First-principles data

amorphous SiO2 bearing 4.1 OH groups per square nanometer, C atom (in a molecule with no bond to the surface; bonded to 3 H and N; one of 3 alike) of intact adsorbed NMe3, coverage 0.69 per nm² | r2SCAN on r2SCAN+rVV10 geometries (remark: one small patch, and a learned potential made the glass; the surface is metastable, as it has a lower form; at best metastable, as a reacted form is lower) | ground-state Bader charge of C 0.34 e | Bader charge on core-ionised C, counting the hole's positive charge -0.78 e | adsorbate's uptake of Bader electrons in response to core ionisation (overstates the charge transfer) 0.06 | spread of initial-state C 1s binding-energy shifts over like sites (maximum minus minimum) 0.15 eV
tetragonal (P42/nmc) ZrO2 with Ce on 6.25% of the cation sites, stress-free, one quasi-random Zr30Ce2O64 cell | GGA-PBEsol (remark: not checked against measurements) | average high-frequency dielectric constant ε∞ 5.75
clean Si(001)-2×1, reaction GeH4(g) → GeH3* + H* (dissociative adsorption) at facing atoms of two dimer rows (bare Si and bare Si), 2.36 nm² cell | rev-vdW-DF2//r2SCAN+rVV10 (remark: r2SCAN+rVV10 missed its lab check on barriers; a state with two lone dangling bonds may have a lower, spin-polarized form) | activation energy from the adsorbed state 0.02 eV | apparent activation energy (TS relative to the separated reactants) -0.40 eV | reverse activation barrier Ea(rev) 1.35 eV | overall reaction barrier, maximum energy rise from any state to a subsequent state 0.02 eV
gas-phase reaction Ti(allyl)Cl3 → TiCl3 + allyl | CCSD(T)//PBE0-D3(BJ) (remark: not checked against measurements; the program warned about an electronic state) | bond dissociation energy at 298 K (as an enthalpy) 191.8 kJ/mol
adsorbed Rh(CH2CHCH) on the Si-terminated (011) surface of MnP-type RhSi (axis convention b < a < c) | RPBE//rev-vdW-DF2 (remark: the same calculation in rev-vdW-DF2 missed its lab check) | E_f [reference phases: Rh(s), CH4(g), H2(g)] 3.88 eV
free-standing α-Al2O3(01-12) slab (corundum, R-3c) with 8 cation layers, indexed on a 4.8 × 4.8 × 13.0 Å cell, with 1 × (O replaced by 2 F) on each face per 24 Å² cell | r2SCAN on r2SCAN+rVV10 geometries (remark: not checked against measurements) | E_surf (mean of both faces, relative to the crystal and free HF and H2O at 0 K) 0.6 J/m2 | energy relative to the bulk α (corundum, R-3c) phase and free HF and H2O at 0 K 115.1 meV per cation | E(products) − E(reactants) per O replaced by 2 F when the clean slab reacts with HF and liberates H2O -2.043 eV | unsigned vacuum potential jump ΔV_vac between opposite faces 0.01 eV
cubic Al (Fm-3m), in tension along [100], other stresses relaxed | r²SCAN (remark: past the first instability in r2SCAN) | effective elastic modulus of the slowest sound wave at tensile strain ε = 20% 3.4 GPa | effective elastic modulus of the slowest sound wave at tensile strain ε = 22.5% 0.1 GPa | effective elastic modulus of the slowest sound wave at tensile strain ε = 25% -2.3 GPa
scission of surface-bound CH2NH into surface-bound CH2 and NH on the Al/Rh termination of RhAl(110) | rev-vdW-DF2 (remark: not checked against measurements) | ΔrE for separately adsorbed species 0.01 eV
the gas-phase dissociative ionization e⁻ + SiEtF2 → SiEtF⁺ + F + 2 e⁻ | B2GP-PLYP-D3(BJ)//ωB97X-D3(BJ) (remark: not checked against measurements) | Eth (thermochemical, 0 K) 13.66 eV
cod adsorbed on Cu(111), cod: 1,5-cyclooctadiene | detailed balance with unit sticking on rev-vdW-DF2 (remark: this method missed its lab check on binding energies) | log10 of the desorption rate constant in s⁻¹ at 200 °C 9.3 | log10 of the desorption rate constant in s⁻¹ at 300 °C 10.5 | log10 of the desorption rate constant in s⁻¹ at 400 °C 11.3
orthorhombic antipolar Hf0.5Zr0.5O2 (space group No. 61, Pbca) containing cerium on 6.25% of its cation sites, clamped to the polar phase's (001) plane at -3% biaxial strain, in its own lowest orientation, one quasi-random Hf15Zr15Ce2O64 cell | HSE06 on r2SCAN+rVV10 geometries (remark: not checked against measurements) | highest occupied state relative to that of the polar Pca2_1 film (anion alignment) -0.20 eV | lowest unoccupied level relative to that of the polar Pca21 film, aligned at the anions -0.14 eV
GaN(0001)–Al2O3 interface structure, Ga atom (bonded to 3 N at 1.87 Å; 2.2 Å from the defect's centre; 1.3 Å into the GaN from the interface at the Ga face (0001) of GaN) at an O vacancy (charge +2; 0.8 Å into the amorphous Al2O3 from the interface at the Ga face (0001) of GaN) in a stack | PBEsol ΔSCF on HSE06 geometries (remark: atoms' shifts narrowly missed their lab check; one small model of the interface; the glass has partly ordered; includes a wider rearrangement of the stack) | Ga 2p CLS vs. the mean BE in the defect-free GaN interior 1.47 eV | Ga 2p binding energy shift due to initial-state effects, relative to the line averaged over the GaN interior before the defect is introduced 1.48 eV | final-state shift ΔE_fin(Ga 2p) relative to the defect-free GaN interior mean -0.01 eV